First-principles data

crystal	symmetry	system	functional	remark	result	experiment
Sc3Li4Si4	Immm	on the lattice of Sc3Cu4Si4	r2SCAN	-	mean distance to the nearest neighbour 2.499 Å; mean distance from the Li site to its 5 nearest neighbours 2.418 Å	-
monoclinic Cr4CP3	C2	under 8 GPa	optB88-vdW	-	density of states within about 0.4 eV of the Fermi level 0.633 states/eV per atom	-
orthorhombic Mn3PtPdNi7	Pmmm	under 3 GPa	PBEsol	-	density of states within about 0.4 eV of the Fermi level 1.089 states/eV per atom; spin polarisation near the Fermi level 7.63 %; largest spin moment on one atom 3.176 μB	-
orthorhombic Mn3Ni5	Cmmm	-1% uniaxial strain parallel to [010]	PBEsol	-	lattice constant a 6.733 Å; lattice constant b 7.247 Å; lattice constant c 3.693 Å; density 8.446 g/cm³; mean distance to the nearest neighbour 2.447 Å; shortest distance from Ni to its first shell of neighbours 2.429 Å	-
rhombohedral LaCsSe2	R-3m	-	AM05+U	-	mean electron mass 0.56 electron masses	-
Ag3Cd2PO6	C2/m	-	r2SCAN	-	density 6.999 g/cm³; mean distance to the nearest neighbour 1.917 Å; lattice constant a 5.508 Å; lattice constant b 9.583 Å; lattice constant c 6.399 Å; β of the conventional cell 108.4 °	-
Ti2NbSiGe5	C2	at 4 GPa	PBEsol	-	density of states within about 0.2 eV of the Fermi level 0.321 states/eV per atom	-
ScC2	C2/m	-	r2SCAN	-	volume 11 Å³ per atom	-
orthorhombic Rb2Pt3S4	Fmmm	-3% biaxial strain parallel to (001), zero out-of-plane strain	MACE-MPA-0 (machine-learned potential)	doubtful: it relaxed to a cell whose proportions differ from the given one's by over 8%	energy relative to the unstrained cell 14.92 meV/atom; mean in-plane stress, positive in tension -3.309 GPa	-
tetragonal Li2CaNb2O7	I4/mmm	-	SevenNet-0 (machine-learned potential)	-	shear modulus (Hill average) 61.78 GPa; Young's modulus (Hill average) 153.4 GPa; elastic constant C11 288.3 GPa; elastic constant C12 77.19 GPa; elastic constant C13 58.94 GPa; elastic constant C33 85.63 GPa	-
tetragonal sodium niobate (NaNbO3)	P4mm	-	r2SCANh	-	computed band gap 3.0 eV	NaNbO3 (Pbcm): band gap 3.48 eV
Al4Te3Se3	Cm	-	vdW-DF-C09	-	hole mass (harmonic mean over directions) 0.502 m_e	-